Calculated properties

compound & symmetry & case & functional & remark & result \\
\hline
Cu3Au-type TiIr$_3$ & - & (001)-oriented single crystal, current direction [100], completely diffuse boundary scattering at the surfaces & r2SCAN + a Boltzmann size-effect model & not checked against measurements; its bulk resistivity comes from a calculation that missed its lab check & square-wire resistivity at 295 K and 5 nm linewidth 30.8 μΩ cm; square-wire resistivity at 295 K and 10 nm linewidth 21.7 μΩ cm; square-wire resistivity at 295 K and 20 nm linewidth 17.1 μΩ cm \\
V$_3$B$_4$ & Immm, #71 & (100) single crystal, in-plane transport perpendicular to [010], fully diffuse surface scattering (p = 0) & r2SCAN + a Boltzmann size-effect model & not checked against measurements; its bulk resistivity comes from a calculation that missed its lab check & square-wire resistivity at 295 K and 5 nm linewidth 29.3 μΩ cm; square-wire resistivity at 295 K and 10 nm linewidth 19.8 μΩ cm; square-wire resistivity at 295 K and 20 nm linewidth 15.0 μΩ cm \\
LiAg$_2$Ge & Fm$\bar{3}$m, #225 & (001) single crystal, in-plane transport perpendicular to [110], fully diffuse surface scattering (p = 0) & r2SCAN + a Boltzmann size-effect model & not checked against measurements; its bulk resistivity comes from a calculation that missed its lab check; the phonons aren't converged & square-wire resistivity at 295 K and 5 nm linewidth 36.8 μΩ cm; square-wire resistivity at 295 K and 10 nm linewidth 24.6 μΩ cm; square-wire resistivity at 295 K and 20 nm linewidth 18.6 μΩ cm \\
fcc Ir & Fm$\bar{3}$m, #225 & orientation-averaged, single crystal, diffuse surface scattering (p = 0) & r2SCAN + a Boltzmann size-effect model & not checked against measurements & square-wire resistivity at 295 K and 5 nm linewidth 11.9 μΩ cm; square-wire resistivity at 295 K and 10 nm linewidth 8.22 μΩ cm; square-wire resistivity at 295 K and 20 nm linewidth 6.35 μΩ cm; square-wire resistivity at 295 K and 50 nm linewidth 5.29 μΩ cm \\
antifluorite Rh$_2$P & - & (111) single crystal, in-plane transport perpendicular to [10$\bar{1}$], fully diffuse surface scattering (p = 0) & r2SCAN + a Boltzmann size-effect model & not checked against measurements; its bulk resistivity comes from a calculation that missed its lab check & square-wire resistivity at 295 K and 5 nm linewidth 20.2 μΩ cm; square-wire resistivity at 295 K and 10 nm linewidth 12.4 μΩ cm; square-wire resistivity at 295 K and 20 nm linewidth 8.17 μΩ cm \\
Li2AgIn & F-43m & (110) top surface, current along [1-10], single crystal with fully diffuse surfaces & r2SCAN + a Boltzmann size-effect model & not checked against measurements; its bulk resistivity comes from a calculation that missed its lab check & square-wire resistivity at 295 K and 5 nm linewidth 27.9 μΩ cm; square-wire resistivity at 295 K and 10 nm linewidth 17.6 μΩ cm; square-wire resistivity at 295 K and 20 nm linewidth 12.4 μΩ cm \\
Cu3Au-type HfIr$_3$ & - & (111)-oriented single crystal, current direction [10$\bar{1}$], completely diffuse boundary scattering at the surfaces & r2SCAN + a Boltzmann size-effect model & not checked against measurements; its bulk resistivity comes from a calculation that missed its lab check & square-wire resistivity at 295 K and 5 nm linewidth 27.9 μΩ cm; square-wire resistivity at 295 K and 10 nm linewidth 19.3 μΩ cm; square-wire resistivity at 295 K and 20 nm linewidth 14.9 μΩ cm \\
NiAs-type IrSn & P63/mmc & (10-11) top surface, current along [-12-10], single crystal with fully diffuse surfaces & r2SCAN + a Boltzmann size-effect model & not checked against measurements; its bulk resistivity comes from a calculation that missed its lab check & square-wire resistivity at 295 K and 5 nm linewidth 29.3 μΩ cm; square-wire resistivity at 295 K and 10 nm linewidth 18.3 μΩ cm; square-wire resistivity at 295 K and 20 nm linewidth 12.8 μΩ cm \\